Computed values

At the AMSET without the carriers' screening of phonons (r²SCAN's bands fitted to HSE06's, with spin-orbit coupling) level, MgGeP2 (space group I-42d) shows a fraction of hole scattering due to polar phonons in the pure crystal at 600 K of 91 %, a p-type power factor anisotropy at 600 K (AMSET, best-axis peak over worst-axis value at the same doping) of 1.1, a doping-optimised p-type AMSET power factor along the most favourable axis at 600 K of 21.3 μW/(cm K²), a p-type conductivity at p = 10¹⁹ cm⁻³ and 600 K (AMSET) of 53 S/cm and a hole drift mobility μ computed using AMSET at a carrier density of 10¹⁹ cm⁻³ and 600 K of 33 cm²/Vs.
At the AMSET without the carriers' screening of phonons (r²SCAN's bands fitted to HSE06's, with spin-orbit coupling) level, MgSb2Te4 (space group R-3m) shows a fraction of hole scattering due to polar phonons in the pure crystal at 600 K of 97 %, a p-type power factor anisotropy at 600 K (AMSET, best-axis peak over worst-axis value at the same doping) of 4.3, a doping-optimised p-type AMSET power factor along the most favourable axis at 600 K of 5.3 μW/(cm K²), a p-type conductivity at p = 10¹⁹ cm⁻³ and 600 K (AMSET) of 128 S/cm and a hole drift mobility μ computed using AMSET at a carrier density of 10¹⁹ cm⁻³ and 600 K of 79 cm²/Vs.
According to AMSET without the carriers' screening of phonons (r²SCAN's bands fitted to HSE06's, with spin-orbit coupling), Cd2SnSiAs4 (space group I-4) has a fraction of hole scattering due to polar phonons in the pure crystal at 600 K of 90 %, a p-type power factor anisotropy at 600 K (AMSET, best-axis peak over worst-axis value at the same doping) of 1.1, a doping-optimised p-type AMSET power factor along the most favourable axis at 600 K of 36.3 μW/(cm K²), a p-type conductivity at p = 10¹⁹ cm⁻³ and 600 K (AMSET) of 84 S/cm and a hole drift mobility μ computed using AMSET at a carrier density of 10¹⁹ cm⁻³ and 600 K of 52 cm²/Vs.
According to AMSET without the carriers' screening of phonons (r²SCAN's bands fitted to HSE06's, with spin-orbit coupling), Bi2Se2S (space group R-3m) has a fraction of hole scattering due to polar phonons in the pure crystal at 600 K of 96 %, a p-type power factor anisotropy at 600 K (AMSET, best-axis peak over worst-axis value at the same doping) of 1.1, a doping-optimised p-type AMSET power factor along the most favourable axis at 600 K of 10.6 μW/(cm K²), a p-type conductivity at p = 10¹⁹ cm⁻³ and 600 K (AMSET) of 44 S/cm and a hole drift mobility μ computed using AMSET at a carrier density of 10¹⁹ cm⁻³ and 600 K of 27 cm²/Vs.
According to AMSET without the carriers' screening of phonons (r²SCAN's bands fitted to HSE06's, with spin-orbit coupling), alpha-potassium nitrate (space group Pnma) has a fraction of hole scattering due to polar phonons in the pure crystal at 600 K of 98 %, a p-type power factor anisotropy at 600 K (AMSET, best-axis peak over worst-axis value at the same doping) of 4.7, a doping-optimised p-type AMSET power factor along the most favourable axis at 600 K of 0.9 μW/(cm K²), a p-type conductivity at p = 10¹⁹ cm⁻³ and 600 K (AMSET) of 0.00 S/cm and a hole drift mobility μ computed using AMSET at a carrier density of 10¹⁹ cm⁻³ and 600 K of 0.0 cm²/Vs.
At the AMSET without the carriers' screening of phonons (r²SCAN's bands fitted to HSE06's, with spin-orbit coupling) level, MgSnP2 (space group I-42d) shows a fraction of hole scattering due to polar phonons in the pure crystal at 600 K of 88 %, a p-type power factor anisotropy at 600 K (AMSET, best-axis peak over worst-axis value at the same doping) of 1.0, a doping-optimised p-type AMSET power factor along the most favourable axis at 600 K of 28.2 μW/(cm K²), a p-type conductivity at p = 10¹⁹ cm⁻³ and 600 K (AMSET) of 32 S/cm and a hole drift mobility μ computed using AMSET at a carrier density of 10¹⁹ cm⁻³ and 600 K of 20 cm²/Vs.
According to AMSET without the carriers' screening of phonons (r²SCAN's bands fitted to HSE06's, with spin-orbit coupling), MgCdTe2 (space group P-4m2) has a fraction of hole scattering due to polar phonons in the pure crystal at 600 K of 94 %, a p-type power factor anisotropy at 600 K (AMSET, best-axis peak over worst-axis value at the same doping) of 1.1, a doping-optimised p-type AMSET power factor along the most favourable axis at 600 K of 10.0 μW/(cm K²), a p-type conductivity at p = 10¹⁹ cm⁻³ and 600 K (AMSET) of 18 S/cm and a hole drift mobility μ computed using AMSET at a carrier density of 10¹⁹ cm⁻³ and 600 K of 11 cm²/Vs.
According to AMSET without the carriers' screening of phonons (r²SCAN's bands fitted to HSE06's, with spin-orbit coupling), Sn2SiSe6 (space group C2/c) has a fraction of hole scattering due to polar phonons in the pure crystal at 600 K of 91 %, a p-type power factor anisotropy at 600 K (AMSET, best-axis peak over worst-axis value at the same doping) of 2.8, a doping-optimised p-type AMSET power factor along the most favourable axis at 600 K of 2.6 μW/(cm K²), a p-type conductivity at p = 10¹⁹ cm⁻³ and 600 K (AMSET) of 2 S/cm and a hole drift mobility μ computed using AMSET at a carrier density of 10¹⁹ cm⁻³ and 600 K of 1 cm²/Vs.